Computed values

Formula & System & Method & Remark & Result \\
\hline
α-cristobalite SiO2(101) surface with 4.9 single silanol groups per nm² & surface O atom (bonded to Si, and to Ni of the adsorbate; 0.2 Å below the adsorbate-free surface's top heavy atom) beside the adsorbed product of the step O-Ni(acac)* + N2H4 → O-Ni(NHNH2)* + Hacac (earlier: Ni(acac)2 binds at O-H and loses acac as Hacac), coverage 0.61 per nm² & r²SCAN+rVV10 & the product may have lower forms & bond length d(O-Si) 1.57 Å; surface–adsorbate O–Ni bond length 1.83 Å \\
amorphous InGaZnO4 of low density (5.53 g/cm³) & O atom (neighbours Ga at 2.01 Å (which has 4 O), In at 2.08 Å (3 O), In at 2.16 Å (5 O), In at 2.16 Å (5 O); 4.01 Å from the defect) at an O vacancy holding one H (charge 0; as H on metal; the missing O was bonded to 2 In, 1 Ga and 1 Zn; nearest metals Ga at 1.8 Å, In at 2.0 Å, In at 2.5 Å, Zn at 2.6 Å and In at 3.2 Å) & LAK on r²SCAN geometries & a learned potential made the glass; this form is never the stable one in HSE06 & site-projected s spin magnetisation (PAW sphere) 0.007 electrons; α minus β p-electron population in the atom's PAW sphere 0.073 electrons \\